Simulation summary

V1 Zr1 (space group Pm-3m) by PBEsol → DOS within ~0.4 eV of EF 1.558 states/eV per atom, spin polarization near the Fermi level -9.23 %, maximum spin magnetic moment on a single atom 1.408 Bohr magnetons, mixing energy relative to V and Zr in the Im-3m structure 179.0 meV per atom